DFT-PBEsol predicts that the 8-formula-unit perovskite SrHfO3 cell containing 2 La in place of Sr and 1 vacant Sr site (cell relaxed to zero stress, most favorable configuration found, in space group Pm, pseudocubic coordinate system with a ≤ b ≤ c) (remark: the same calculation in r2SCAN+rVV10 missed its lab check) has a soft-mode frequency along a of 126 cm-1, a soft-mode frequency along b of 87 cm-1, a soft-mode frequency along c of 218 cm-1, a soft-mode share of the ionic permittivity along a of 0.15, a soft-mode share of the ionic permittivity along b of 0.12 and a soft-mode share of the ionic permittivity along c of 0.14.

RPBE on rescaled rev-vdW-DF2 geometries predicts that Ni-substituted Ta(110) (one host atom replaced in the top layer) (remark: the same calculation in rev-vdW-DF2 missed its lab check on pure metals) has a substitution energy (Ni taken from ferromagnetic solid Ni, Ta returned to solid Ta) of -0.46 eV and a segregation energy (from the like site 4.6 Å deep, negative if this site is favored) of -0.44 eV.

ωB97M-V//PBE0-D3(BJ) predicts that the gas-phase reaction TiBr4 → TiBr3 + Br (remark: not checked against measurements; unsure, as CCSD(T) disagrees) has a reaction enthalpy at 298 K of 271.9 kJ/mol.

DFT-r2SCAN gives an O atom (bonded to 2 In, 1 Ga and 1 Zn; 3.63 Å from the defect) at an O vacancy holding one H (charge -1; as H on metal; the missing O was bonded to 2 In and 2 Zn; nearest metals Zn at 1.9 Å, In at 1.9 Å, Zn at 2.3 Å, In at 2.6 Å and Zn at 3.7 Å) in amorphous oxide with a metal composition of In:Ga:Zn = 2:1:3 (remark: such values missed their lab check; a learned potential made the glass; it may ionize in a larger cell; metals trap two of the electrons, and in HSE06 such forms are almost never as stable as charge +1; the sign means little, as η is near 1) a quadrupole coupling C_Q of ¹⁷O of -1.88 MHz and a field-gradient asymmetry η of 1.

r2SCAN+rVV10 gives wurtzite AlN alloyed with Ca and Hf at 16.7% and 16.7% of the cation sites, respectively ((0001) growth plane, -2% biaxial strain, disorder represented by a single quasi-random Al32Ca8Hf8N48 supercell) an effective coordination number of Al of 3.9, a mean bond length of Al of 1.897 Å, an effective coordination number of Ca of 4.0, a mean bond length of Ca of 2.261 Å, an effective coordination number of Hf of 4.0 and a mean bond length of Hf of 2.035 Å.

DD-PBE0 on HSE06 geometries gives the phosphorus-hydrogen pair (P_Si–H_i) in low quartz (SiO2) (charge +1, spin 1/2, about C1 symmetry, nucleus: P with 3 O at 1.51 to 1.55 Å, part of the defect and with the most spin) (remark: this charge is never the stable one) a net spin on the atom (in its Voronoi cell) of 0.615 electrons.

ωB97M-V/C-PCM//B3LYP-D4 gives the solution-phase oxidation by HO2⁻ of the Ge–Si linkage in Ge(SiH3)(OH)2–SiH3 (a cluster mimicking SiGe, with water as solvent) (4 more waters included explicitly, 1 mol dm⁻³ etchant, oxidation proceeds stepwise) (remark: this method missed its lab check; ωB97M-V's barriers for Ge and SiGe are far above those from measured etch rates) a Gibbs energy barrier at 25 °C (largest rise from the reactants or any minimum reached first) of 9.8 kJ/mol and a log10 of the Eyring rate per bond in s⁻¹ (25 °C, 1 mol/L of etchant) of 11.1.

r2SCAN with semicore states gives an O atom (bonded to 1 In, 1 Ga and 1 Zn at 1.82 to 2.15 Å) in amorphous InGaZnO4 of low density (5.53 g/cm³) (defect-free, quenched sample 1) (remark: such values missed their lab check; a learned potential made the glass) a quadrupole coupling C_Q of ¹⁷O of 5.11 MHz.

DD-PBE0 gives the O-site F dopant in a-Ga2O3 (on a threefold-coordinated O site with Ga neighbors at 1.86, 1.86 and 1.91 Å in the pristine host) (remark: a learned potential made the glass; not checked against measurements; one site in one model; includes a lasting rearrangement of the glass) a transition level below conduction band (+1/-1) of 0.91 eV.

CCSD(T)//ωB97X-D3(BJ) gives the gas-phase dissociative electron attachment e⁻ + AlF2I → AlF2⁻ + I (remark: not checked against measurements) a thermochemical threshold energy at 0 K of 1.45 eV.

DD-RSH-CAM gives In on Al's site in ScAl7N8 (Cm) (an ordered alloy, on the 2a site with 4 N neighbours at a mean 1.91 Å) (remark: a charge may not be stable) a transition level above valence band (0/-1) of 5.71 eV, a transition level below conduction band (0/-1) of 0.30 eV, a transition level above valence band (-1/-2) of 5.79 eV and a transition level below conduction band (-1/-2) of 0.22 eV.

optB88-vdW//rev-vdW-DF2 gives adsorbed CH3CH(CH3)OH on Rh(111) (remark: the same calculation in rev-vdW-DF2 missed its lab check on binding energies) a harmonic free energy of adsorption at 10 Pa (200 °C) of 0.33 eV, a harmonic free energy of adsorption at 10 Pa (300 °C) of 0.58 eV and a harmonic free energy of adsorption at 10 Pa (400 °C) of 0.82 eV.

r2SCAN+rVV10 predicts that a surface Si atom (bonded to 4 Ni and Si, and to Cl and Ta of the adsorbate; level with the adsorbate-free surface's top heavy atom) beside intact adsorbed TaCl5 on clean NiSi(010) (Pnma setting, b the shortest axis) (θ = 0.89 nm⁻²) (remark: the thin slab distorts; the surface is metastable, as it has a lower form; at best metastable, as a reacted form is lower) has a shortest bond length Si-Ni of 2.32 Å, a longest bond length Si-Ni of 2.41 Å, a bond length Si-Si of 2.49 Å, a bond length Si-Cl (to the adsorbate) of 2.18 Å and a bond length Si-Ta (to the adsorbate) of 3.10 Å.

a mean-field microkinetic model on RPBE//rev-vdW-DF2 (worse than guessing on published processes) predicts that Ir-on-Ir(211) thermal ALD (precursor: Ir(acac)(CO)2, first co-reactant: O2, second co-reactant: H2) (doses: 10 Pa for 2 s then 100 Pa for 10 s then 100 Pa for 10 s, with 5 s purges, acac: acetylacetonate) (remark: this model missed its lab check; every site acts as a step edge in the model; the precursor already loosens a ligand as it lands; the model has no sink for the precursor's carbon, so any that stays limits growth; near this end, etching may be this functional's error) has a lowest temperature of the ALD window (scanned from 50 to 400 °C) of 150 °C.

HSE06 + Boltzmann transport with a constant mean free path gives CaAu5 (F-43m) (r2SCAN structure) (remark: the same calculation in r2SCAN missed its lab check) an apparent carrier density from the size of the mean Hall coefficient at 295 K of 4.98 ×10²² cm⁻³ and a Hall mobility at 295 K per nm of mean free path of 0.636 cm²/(V s).

rev-vdW-DF2 predicts that Ge substituting for one Al atom in the top layer of Al/Rh-terminated RhAl(110) has a height of Ge above the clean surface's top atoms of 0.20 Å, a displacement of Ge from the lattice site of 0.20 Å, a distance from Ge to the nearest Rh of 2.58 Å, a distance from Ge to the nearest Al of 3.00 Å, a Bader charge of Ge of 0.21 e and a largest displacement of a host atom of 0.04 Å.

DFT-r2SCAN predicts that an O atom (bonded to 2 In and 1 Ga at 1.85 to 2.12 Å) in In-Ga-O in the amorphous phase (In:Ga at. ratio 1:1) (non-defective cell, melt-quench realization 3) (remark: such values missed their lab check; a learned potential made the glass) has a quadrupole coupling C_Q of ¹⁷O of 6.12 MHz and a field-gradient asymmetry η of 0.34.

DFT-r2SCAN predicts that an O atom (neighbours In at 2.15 Å (which has 4 O), In at 2.17 Å (6 O), In at 2.17 Å (5 O), In at 2.22 Å (5 O); 3.5 Å from the defect) at an O vacancy (charge +1; the missing O was bonded to 2 In and 1 Zn; nearest metals Zn at 2.0 Å, In at 2.0 Å, In at 2.0 Å, In at 3.6 Å and Zn at 3.6 Å) in amorphous In-Zn oxide (In:Zn = 2:1) (remark: not checked against measurements; a learned potential made the glass; the structure isn't a minimum in HSE06; it may ionize in a larger cell; this form is never the stable one in HSE06) has an isotropic ¹⁷O hyperfine coupling of -39.7 MHz, a principal ¹⁷O hyperfine value (smallest in size) of -31.1 MHz, a principal ¹⁷O hyperfine value (middle in size) of -31.3 MHz and a principal ¹⁷O hyperfine value (largest in size) of -56.6 MHz.

rev-vdW-DF2 predicts that a 5-layer stack of BN in Ab Ca Bc Ca Ac stacking (site order: bottom to top, uppercase = anion) (remark: not checked against measurements) has a valence band maximum relative to the vacuum above of -5.950 eV and a conduction band minimum relative to the vacuum above of -1.764 eV.

ωB97X-D3(BJ) predicts that gaseous SbPhCl2⁻ (doublet, anion of: dichloro(phenyl)antimony) has a Sb-C distance (center to ligand) of 2.163 Å, a Sb-Cl distance (center to ligand) of 2.611 Å, a C-Sb-Cl angle of 91 degrees and a Cl-Sb-Cl angle of 178 degrees.

PBE0-D3(BJ)/SMD//B3LYP-D4 gives the aqueous cleavage of the B-O bond of [BF3-OH]⁻ by HF with H3O⁺ (direct reaction with 1 M pre-associated etchant without forming an adduct, 3 extra explicit solvent waters) (remark: this method missed its lab check) a Gibbs energy of the reactant complex relative to the separated reactants (25 °C) of -1.0 kJ/mol, a Gibbs energy of the transition state relative to the separated reactants (B-F forms, B-O breaks and H transfer, 25 °C) of 88.3 kJ/mol and a Gibbs energy of the product complex relative to the separated reactants (25 °C) of -22.8 kJ/mol.

r2SCAN+rVV10//rev-vdW-DF2 gives SiI3CH3 on Si-terminated Mo3Si(110) (remark: the same calculation in rev-vdW-DF2 missed its lab check on binding energies) a harmonic free energy of adsorption at 10 Pa (200 °C) of -0.72 eV, a harmonic free energy of adsorption at 10 Pa (300 °C) of -0.45 eV and a harmonic free energy of adsorption at 10 Pa (400 °C) of -0.18 eV.

transition-state theory on r2SCAN+rVV10 gives the reaction Si-N + HF → Si-F + H-N of one molecule with one Si-N bond in Si-rich a-SiN:H with 13 at.% H (Si52N56H16 model) (at one 1.79 Å bond picked for a low product, with the attacked Si bonded to 3 N and 1 Si, and the leaving N to 3 Si at angles of 111° and 128° to the bond) (remark: not checked against measurements; the glass is a bond-switching model; may be several orders of magnitude too high; the highest of 2 saddles; no tunnelling or back reaction) a log10 of the rate constant in s⁻¹ (once the molecule is beside the bond, 25 °C) of 5.8 and a log10 of the rate per bond in s⁻¹ (in equilibrium with the gas at 1 bar, 25 °C) of 3.0.

r2SCAN+rVV10 predicts that monoclinic (P21/c) HfO2 with Al on 12.5% of the cation sites, Ce on 6.25% of the cation sites and compensating vacancies on 3.12% of the O sites (stress-free, one quasi-random Hf26Al4Ce2O62 cell) has a mean static permittivity (at fixed strain) of 18.2, a lowest principal static permittivity (at fixed strain) of 15.7, a middle principal static permittivity (at fixed strain) of 18.4 and a highest principal static permittivity (at fixed strain) of 20.5.